HCO adsorbed on Ru(10-15) precovered with 0.6 cymene per nm², 1.69 nm² cell, cymene: p-cymene by optB88-vdW//rev-vdW-DF2 (remark: the same calculation in rev-vdW-DF2 missed its lab check on clean surfaces; the search may have missed a lower arrangement of the layer) → energy of formation from CH4(g), H2O(g) and H2(g) 0.68 eV